crystal & case & theory & remark & quadrupole coupling constant C_Q of ¹¹⁵In [MHz] \\
\hline
a-InGaZnO$_4$ (cooling rate 270 K/ps) & In atom (bonded to 6 O at 2.08 to 2.53 Å), defect-free, melt-quenched sample 2 & r²SCAN with semicore states & such values missed their lab check, which had only other elements; a learned potential made the glass & -243 \\